First-principles data

crystal	system	method	remark	net Ir growth per cycle (400 °C) [atoms/nm²]
Ir-on-Ir(111) thermal ALD with Ir[MeC(NMe)2](CO)2 and CH3OH half-cycles	doses: 10 Pa for 2 s then 100 Pa for 10 s, with 5 s purges, Me-amd: N,N'-dimethylacetamidinate	a mean-field microkinetic model on RPBE//rev-vdW-DF2 (worse than guessing on published processes)	this model missed its lab check; the model has no sink for the precursor's carbon, so any that stays limits growth; self-limited growth, with solid C favoured; growth that counts as self-limited may still rise with the dose	0.22